Simulation summary

clean ($\bar{1}$11)-oriented monoclinic HfO$_{2}$ surface, surface O atom (bonded to 2 Hf, and to Al of the adsorbate; level with the adsorbate-free surface's top heavy atom) beside intact adsorbed AlMe2Cl, surface coverage 0.76 nm⁻²; r²SCAN+rVV10; smallest bonded O–Hf distance: 2.06 Å; largest bonded O–Hf distance: 2.13 Å; substrate–adsorbate bond distance d(O–Al): 1.76 Å